Computed values

When a sheet of ScSbSeTe2 (R3m) (1 layer) is calculated with PBE+D3(BJ) (remark: doubtful), the ionization potential (IP) is 5.68 eV.

We ran PBE+D3(BJ) on a 2D form of Sn₄Se₅S₃ (Cm, no. 8) (2 layers) (remark: doubtful) and found that its average electron effective mass is 0.34 m_e.